## NbIrCuAl [F-43m]
DFT-r2SCAN results
shear modulus: 38.8 GPa
Young's modulus: 110 GPa
Poisson ratio: 0.41
density: 10.7 g/cm³
hydrostatic bulk modulus: 213 GPa
universal anisotropy index: 9.8

## chlorspodiosite (Ca2(PO4)Cl)
DFT-r2SCAN results
shear modulus: 44.6 GPa
Young's modulus: 111 GPa
Poisson ratio: 0.25
density: 3.01 g/cm³
hydrostatic bulk modulus: 71.3 GPa
universal anisotropy index: 0.22

## Sr2InTaO6 [P21/c]
DFT-r2SCAN results
shear modulus: 80.1 GPa
Young's modulus: 206 GPa
Poisson ratio: 0.29
density: 7.01 g/cm³
hydrostatic bulk modulus: 161 GPa
universal anisotropy index: 0.03

## Sc4AsP2S [No. 10]
DFT-r2SCAN results
shear modulus: 70.8 GPa
Young's modulus: 172 GPa
Poisson ratio: 0.21
density: 3.82 g/cm³
hydrostatic bulk modulus: 100 GPa
universal anisotropy index: 0.28

## Pd3Se2 [No. 155]
DFT-r2SCAN results
shear modulus: 33.1 GPa
Young's modulus: 89.1 GPa
Poisson ratio: 0.35
density: 8.38 g/cm³
hydrostatic bulk modulus: 97.5 GPa
universal anisotropy index: 0.64

## AgPS3 [No. 12]
DFT-r2SCAN results
shear modulus: 8.0 GPa
Young's modulus: 20.8 GPa
Poisson ratio: 0.29
density: 3.51 g/cm³
hydrostatic bulk modulus: 13.7 GPa
universal anisotropy index: 2.6

## NiAu2Zn3 [P4/mmm]
DFT-r2SCAN results
shear modulus: 28.3 GPa
Young's modulus: 79.7 GPa
Poisson ratio: 0.41
density: 12.6 g/cm³
hydrostatic bulk modulus: 145 GPa
universal anisotropy index: 6.8

## BaPd2Ga [No. 59]
DFT-r2SCAN results
shear modulus: 19.1 GPa
Young's modulus: 51.5 GPa
Poisson ratio: 0.35
density: 7.37 g/cm³
hydrostatic bulk modulus: 55.4 GPa
universal anisotropy index: 1.3